{"formula": "hydroxylated (101) face of α-cristobalite SiO2 with 4.9 OH nm⁻² present as single silanols", "case": "band of the Si-O stretch of OH bonded to Si (mixed with the bend of OH bonded to Si; the lower in wavenumber of 2 such; 2 modes per cell) at the reacting site after the step O-SiH2I* + H2O → O-SiH2(OH)* + HI (earlier: SiH2I2 binds at O-H and loses I as HI), 1.6 nm² surface cell", "xc": "r2SCAN+rVV10", "remark": "the product may have lower forms", "average length of the stretching bonds [Å]": 1.639, "Cartesian harmonic force constant k coupling the two atoms along their bond [eV/Å²]": 25.7, "relative contribution of the named vibration to the band [%]": 69}
{"formula": "(2×1) reconstruction of clean Si(001)", "case": "band of the As-H stretch of AsH2 bonded to Si (the lower in wavenumber of 2 such; one mode per cell) at the reacting site after the step AsH3(g) → AsH2* + H* (at the two atoms of one dimer (bare Si and bare Sn)), 2.4 nm² surface cell", "xc": "r2SCAN+rVV10", "remark": "the product may have lower forms", "average length of the stretching bonds [Å]": 1.530, "Cartesian harmonic force constant k coupling the two atoms along their bond [eV/Å²]": 15.6}